Calculated properties

- ordered Hf₀.₅ZrTi₀.₅SO₃ (space group C2, #5): DFT-r2SCAN heat of formation -2.93 eV per atom
- B2 PdCu (space group Pm-3m), Au substituting for Pd, 1 in 16: PET-MAD-S 1.6 (machine-learned potential) substitution energy E_sub 0.07 eV